Calculated properties

1. C15 ScIr<sub>2</sub> (Fd-3m, no. 227): r²SCAN real part ε<sub>1</sub> of the complex permittivity for 633 nm light -1.7, imaginary dielectric function ε<sub>2</sub>(633 nm) 54
2. tetragonal BaCu<sub>2</sub>Sb<sub>2</sub> (I4/mmm, no. 139): r²SCAN real part ε<sub>1</sub> of the complex permittivity for 633 nm light 2.4, imaginary dielectric function ε<sub>2</sub>(633 nm) 15
3. Sr3In8Sn3 (Immm): r²SCAN real part ε<sub>1</sub> of the complex permittivity for 633 nm light -8.7, imaginary dielectric function ε<sub>2</sub>(633 nm) 27
4. hexagonal NdPdZn (P-62m, no. 189): r²SCAN real part ε<sub>1</sub> of the complex permittivity for 633 nm light -4.2, imaginary dielectric function ε<sub>2</sub>(633 nm) 15